DFT results

Rb2RhInH6 [Fm-3m] by DFT (r2SCAN) → hole effective mass in the heaviest direction 0.15 m0, splitting between the top two valence bands at the VBM 1.37 eV, smallest vertical gap to the next band up among states near the conduction band edge 0.00 eV, minimum splitting between the top two valence bands near the VBM 1.26 eV, complexity factor Nv*K* for electrons 60.0
tetragonal SnCeN [P4/nmm] by DFT (r2SCAN) → ρ 6.69 g/cc, cohesive energy Ec 5.14 eV per atom, DOS at EF 0.473 per eV per atom